wurtzite Al0.67Sc0.33N(0001) capacitor with short-circuited Pt(111) electrodes, 8 cation planes thick, ordered alloy with zigzag chains of the rarer cation, fcc Pt strained to fit the film, single domain, with 1/3 F added for each outermost cation at its top interface, polarized away from the top interface / HSE06 band edges on the r²SCAN+rVV10 line-up (remark: this method missed its lab check; an interface reacted) / electron barrier height for polarization directed away from the interface: 2.40 eV / n-type SBH (polarization into the interface): 2.54 eV / depth of the valence-band maximum below the electrode Fermi level (P away from the interface): 1.86 eV / EF − EV at the interface that the polarisation points towards: 1.72 eV